Simulation summary

When a C atom (bonded to H, 2 C and Ru, and to Ti of the surface) of intact adsorbed (benzene)(1,3-cyclohexadiene)ruthenium on clean (100) surface of TiN (areal coverage of 0.86 per square nanometer) is calculated with r2SCAN on r2SCAN+rVV10 geometries (remark: partly dissociated, with a bond stretched by over 18%), the Bader charge of C (ground state) is -0.28 e, the Bader charge of C (with the core hole, counting its charge) is -1.31 e and the adsorbate's gain of Bader electrons with the core hole (which overstates the charge transfer) is 0.75.

We ran r2SCAN-D4//ωB97X-D3(BJ) on dissociative electron attachment to gas-phase GeHF2Cl yielding F⁻ and GeHFCl (remark: not checked against measurements) and found that its thermochemical threshold energy at 0 K is 2.00 eV.

When the conversion of surface-bound Al(CH3)3F and MoO2F into surface-bound Al(CH3)2F and MoO2(CH3)F on Mo(110) is calculated with optB88-vdW//rev-vdW-DF2 (remark: the same calculation in rev-vdW-DF2 missed its lab check; close to its periodic image, so may depend on the cell's size; only an estimate, as no saddle converged), the activation barrier from the separately adsorbed reactants is 0.21 eV.

We ran PBEsol on CoWP (Pnma, No. 62) (relaxed using the r2SCAN functional, b the shortest axis and c the longest) and found that its ballistic conductance per area (across the (001) plane) is 0.367 ×10¹⁵ S/m², its ballistic conductance per area (across the (100) plane) is 0.224 ×10¹⁵ S/m², its ballistic conductance per area (across the (010) plane) is 0.456 ×10¹⁵ S/m², its ballistic conductance per area (across the (110) plane) is 0.396 ×10¹⁵ S/m², its ballistic conductance per area (across the (101) plane) is 0.313 ×10¹⁵ S/m² and its ballistic conductance per area (across the (011) plane) is 0.432 ×10¹⁵ S/m².

When H on O's site in a stack of amorphous Al2O3 between Mo(110) electrodes (8.8 Å from the electrode's outer plane at interface 1, in the amorphous Al2O3, at a site bonded to 3 Al, 8.9×10¹³ per cm²) is calculated with r2SCAN (remark: one site in one model; the defect moves or rebonds away from this site), the charge state at the electrode's Fermi level is 1 e, the number of Bader electrons that the electrode gains from the defect is 0.33, the Bader charge of the H atom is -0.80 e and the length of the H atom's shortest bond, to Al is 1.6 Å.

We ran scalar-relativistic PBE0 on the molybdenum–iodine neutral-atom pair in isolation (lowest state found, referenced to the free atoms) (remark: not checked against measurements) and found that its interaction energy (1.4 Å apart) is 55.26 eV, its interaction energy (1.5 Å apart) is 36.57 eV, its interaction energy (1.6 Å apart) is 23.81 eV, its interaction energy (1.8 Å apart) is 8.988 eV, its interaction energy (2 Å apart) is 1.971 eV and its interaction energy (2.2 Å apart) is -1.205 eV.

When the reaction Ge2H5* → GeH* + GeH4(g) (elimination from an adsorbed fragment; the group's GeH3 leaves with one of its own H atoms) at two bonded surface atoms (Si-Ge2H5 and Si-H) on hydrogen-passivated silicon (110) surface outside the reaction site (1.25 nm² surface cell) is calculated with transition-state theory on rev-vdW-DF2//r2SCAN+rVV10 (remark: not checked against measurements; the products lie above the transition state), the log10 of the rate constant of crossing the barrier in s⁻¹ (400 °C) is 2.9, the log10 of the rate constant of crossing the barrier in s⁻¹ (600 °C) is 5.3, the log10 of the rate constant of crossing the barrier in s⁻¹ (800 °C) is 6.8 and the log10 of the rate constant of crossing the barrier in s⁻¹ (1000 °C) is 7.8.

When gaseous Si2H4 (name: disilene) is calculated with r2SCAN-D4//ωB97X-D3(BJ) (remark: not checked against measurements), the anion vertical detachment energy is 1.74 eV.

We ran PBEsol on wurtzite ZnS alloyed with Mg at 8.33% of the cation sites (fully relaxed, single Zn44Mg4S48 SQS) (remark: not checked against measurements) and found that its static permittivity perpendicular to c (at fixed strain) is 8.50, its static permittivity along c (at fixed strain) is 9.04, its optical permittivity perpendicular to c is 5.81 and its optical permittivity along c is 5.93.

We ran harmonic transition-state theory on rev-vdW-DF2 on the elementary step CHOH* + * → HCO* + H* on RuAl(100) with Al termination (remark: this method missed its lab check on barriers) and found that its log10 of the forward rate constant in s⁻¹ (200 °C) is 7.7, its log10 of the forward rate constant in s⁻¹ (300 °C) is 8.6, its log10 of the forward rate constant in s⁻¹ (400 °C) is 9.3 and its log10 of the backward rate constant in s⁻¹ (300 °C, per site at unit coverages) is 0.6.

We ran r2SCAN on an O atom (bonded to 3 In; 3.69 Å from the defect) at an O vacancy holding one H (charge -1; as H on metal; the missing O was bonded to 1 In, 2 Ga and 1 Zn; nearest metals Ga at 2.0 Å, Zn at 2.0 Å, Ga at 2.2 Å, In at 2.4 Å and Zn at 3.3 Å) in non-crystalline InGaZnO4 (remark: such values missed their lab check; a learned potential made the glass; it may ionize in a larger cell; metals trap two of the electrons, and in HSE06 such forms are almost never as stable as charge +1) and found that its quadrupole coupling C_Q of ¹⁷O is 5.14 MHz and its field-gradient asymmetry η is 0.76.

We ran scalar-relativistic MP2 on the yttrium–tungsten neutral-atom pair in isolation (lowest state found, referenced to the free atoms) (remark: not checked against measurements; lacks spin-orbit coupling, which matters here) and found that its interaction energy (1.1 Å apart) is 135.7 eV, its interaction energy (1.2 Å apart) is 84.14 eV, its interaction energy (1.3 Å apart) is 51.73 eV, its interaction energy (1.4 Å apart) is 30.68 eV and its interaction energy (1.8 Å apart) is 1.210 eV.

We ran r2SCAN-D4/SMD//B3LYP-D4 on the reaction of the SiO2 model cluster Si(OH)3-OSi(OH)3 with HF2⁻ and NH4⁺ in water that breaks the Si–O bond (1 M pre-complexed etchant, +3 explicit H2O, associative route) (remark: this method missed its lab check; in ωB97M-V/SMD it lies below a neighboring minimum, so is no barrier from that side) and found that its Gibbs energy of the second transition state relative to the separated reactants (2 H transfers, 25 °C) is 17.9 kJ/mol.

We ran RPBE//rev-vdW-DF2 on the reaction Mo(N(CH3)2)2(NH)* → Mo(N(CH3)2)(NH)* + N(CH3)2* on Mo/N-terminated β-Mo2N(001) (remark: this method puts whole depositions too far uphill) and found that its reaction energy (each species adsorbed separately) is -0.14 eV.

We ran r2SCAN on an O atom (bonded to 1 In and 2 Ga; 2.73 Å from the defect) at an O vacancy holding two H (charge +2; as one H on metal and a hydroxyl; the missing O was bonded to 1 In and 2 Ga; nearest metals Ga at 1.8 Å, Ga at 1.9 Å, In at 2.4 Å, Ga at 3.4 Å and In at 3.8 Å) in amorphous In-Ga oxide (In:Ga = 1:1) (remark: not checked against measurements; a learned potential made the glass; without the cell's charged background, about 0.2 eV higher per unit of positive charge; with the core hole its sign may differ) and found that its initial-state O 1s binding-energy shift (relative to its element's mean in the defect-free film) is 0.33 eV and its initial-state O 1s binding-energy shift (relative to the same atom without the defect) is 0.38 eV.

When Ru in solid solution in Mo2C (Pbcn, No. 60) (rich limits from the elemental reference phases or the onset of spontaneous vacancy formation, neglecting secondary compound phases) is calculated with optB86b-vdW on r2SCAN geometries (remark: the same calculation in r2SCAN missed its lab check; this route is in doubt), the equilibrium activation energy of diffusion by Mo vacancies, from its most stable site (Mo-rich) is 5.12 eV and the equilibrium activation energy of diffusion by Mo vacancies, from its most stable site (C-rich) is 4.84 eV.

We ran r2SCAN on an O atom (bonded to 2 In and 1 Ga; 3.03 Å from the defect) at an O vacancy (charge 0; the missing O was bonded to 2 In, 1 Ga and 1 Zn; nearest metals In at 1.4 Å, Ga at 1.6 Å, In at 2.5 Å, Zn at 2.6 Å and Ga at 3.7 Å) in amorphous multicomponent oxide with In, Ga and Zn cations in a mole ratio of 1:3:2 (remark: such values missed their lab check; a learned potential made the glass) and found that its quadrupole coupling C_Q of ¹⁷O is 4.29 MHz and its field-gradient asymmetry η is 0.62.

We ran RPBE at r2SCAN's lattice on the (C_{Si}–Ge_{Si}) defect complex in beta-Si3N4 (P6_3/m, No. 176) (C1-symmetric defect with net charge -1) (remark: the defect has a further local mode, which wasn't calculated) and found that its mean distance from C to 3 N neighbours (for the defect's C) is 1.439 Å.

We ran r2SCAN+rVV10 on one Cl2 molecule in amorphous SiOCN with 11% H (modelled as Si40O40N18C10H14) (at one cell's lowest site, centred 2.9 Å from the nearest atom of the undisturbed glass, closest contact Cl to N 2.62 Å) (remark: not checked against measurements; the glass is a bond-switching model; for the intact gas, which may also react with the glass) and found that its solution energy (from the free gas, negative if bound) is -0.80 eV and its zero-point correction to the solution energy is 0.02 eV.

We ran rev-vdW-DF2 on the reaction CH2NH2* → CH2* + NH2* on Si-terminated HfSi(210) (axes b < c < a) (remark: not checked against measurements) and found that its reaction energy (each species adsorbed separately) is -0.77 eV.

When the etch step (*Si)2GeF2 + HF(g) + H2O(g) → (*Si)GeF3 + *SiH + H2O(g) (HF breaking the Ge-Si back bond, with H2O as the proton's relay; once the site has reacted with 1 HF) on H-terminated Si0.5Ge0.5(100)-(2×1) surface with one H per dimer atom (1.22 nm² cell, Ge site starting with 1.74 and 1.76 Å bonds to F and 2.39 and 2.39 Å bonds to Si) is calculated with HSE06-D3(BJ)//r2SCAN+rVV10 (remark: r2SCAN+rVV10 missed its lab check on barriers; a lower path may exist; one random arrangement of the alloy), the activation barrier (from the adsorbed state) is 2.07 eV, the transition-state energy (relative to the separated reactants) is 1.19 eV and the reverse barrier (from the adsorbed products) is 1.37 eV.

When a Zn atom (bonded to 4 O; 3.89 Å from the defect) at an O vacancy (charge +2; the missing O was bonded to 1 In and 3 Zn; nearest metals Zn at 2.0 Å, Zn at 2.3 Å, In at 2.4 Å, Zn at 2.6 Å and Zn at 3.3 Å) in amorphous multicomponent oxide with In, Ga and Zn cations in a mole ratio of 1:1:4 is calculated with r2SCAN (remark: such values missed their lab check; a learned potential made the glass), the quadrupole coupling C_Q of ⁶⁷Zn is 18.4 MHz and the field-gradient asymmetry η is 0.55.

We ran r2SCAN-D4/SMD//B3LYP-D4 with 12 explicit outer waters on the aqueous equilibrium [Ni(H2O)6]²⁺ + C3H5NO2S²⁻ ⇌ [Ni(C3H5NO2S)(H2O)3] + 3 H2O (ligand, in any protonation state: L-cysteinate) (remark: the same calculation in ωB97M-V/SMD missed its lab check; the method's mean absolute error on like measurements is 1.9 log units) and found that its log10 of the binding constant at 25 °C is 16.7.

We ran ωB97X-D3(BJ) on the gas-phase insertion transition state [WOF4···SiCl2]‡ leading to WO(SiCl2F)F3 (on the singlet surface) and found that its W-F distance (breaking bond) is 2.00 Å, its W-F Mayer bond order (breaking bond) is 0.61, its W-Si distance (forming bond) is 2.74 Å, its W-Si Mayer bond order (forming bond) is 0.42, its Si-F distance (forming bond) is 2.13 Å and its Si-F Mayer bond order (forming bond) is 0.33.